Computed values

MgMn4Ta4Nb4O24 (P1, triclinic) | r2SCAN+U | B/G ratio: 2.29 | P-wave velocity V_P: 5.84 km s⁻¹ | transverse sound velocity: 3.07 km s⁻¹ | mean acoustic wave velocity: 3.43 km s⁻¹ | Debye temp.: 448 K | minimum lattice thermal conductivity κ_min: 1.3 W/(m·K)
Pd3AuAl2 (P21/m, monoclinic) | r2SCAN meta-GGA | imaginary part of the interband dielectric function at 3 eV: 9.1 | imaginary part of the interband dielectric function at 5 eV: 6.1
Ti2NiOsSb2 (I-42d) | r2SCAN meta-GGA | ab-plane hole mass: 0.98 m₀ | hole eff. mass (c direction): 0.75 m₀
ScU3O10 (P-1, triclinic) | r2SCAN+U | mean net atomic charge of Sc from Bader analysis: 2.16 e | mean net atomic charge of U from Bader analysis: 3.02 e | mean net atomic charge of O from Bader analysis: -1.12 e
BaMg2PtAg (I4mm, tetragonal) | r2SCAN meta-GGA | volume-normalized absorption cross section of a small nanosphere in water (400–700 nm): 32 μm²/μm³ | volume-normalized absorption cross section of a small nanosphere in water (700–1350 nm): 4.4 μm²/μm³
Pt3GaB (P21/m, monoclinic) | r2SCAN meta-GGA | principal EFG component V_zz at the Ga site: 8.85 ×10²¹ V/m² | quadrupole asymmetry parameter for gallium: 0.79 | absolute value of eQV_zz/h at the gallium nucleus: 36.6 MHz | Ga NQR frequency ν_NQR (highest line): 20.1 MHz | principal EFG component V_zz at the B site: 0.74 ×10²¹ V/m² | quadrupole asymmetry parameter for boron: 0.41
ZrPtIn2 (Cmcm, orthorhombic) | r2SCAN meta-GGA | Re(ε) at 633 nm: 2.5 | imaginary dielectric function ε_2(633 nm): 24
K3SiS3 (C2/m, monoclinic) | r2SCAN+rVV10 | DOS effective mass m_d* of the conduction band: 0.87 m₀ | effective conduction band density of states (300 K): 2e+19 cm^-3 | CB1–CB2 separation: 0.85 eV | m_h*: 1.8 m₀ | m_dh*: 4.6 m₀ | effective density of states in the valence band at room temperature: 2.5e+20 cm^-3
(NH4)2C6O8N6 (C2/m, monoclinic) | r2SCAN+rVV10 | theoretical band-gap energy: 1.13 eV
Cd2Cr2O7 (P-1, triclinic) | r2SCAN+U | depth of the other spin channel's band edge below the valence band maximum: 1.42 eV | E_CBM(opposite spin) − E_CBM: 0.17 eV
CuNiO2 (C2/m, monoclinic) | r2SCAN+U | b-axis electron effective mass: 1.3 m₀ | electron effective mass at 28° from c*: 6.3 m₀ | effective mass m_n* for electrons 28° away from the a axis: 8.4 m₀
SmNiGe (Pnma, orthorhombic) | r2SCAN meta-GGA | absolute value of eQV_zz/h at the germanium nucleus: 27.8 MHz | Ge NQR frequency ν_NQR (highest line): 4.61 MHz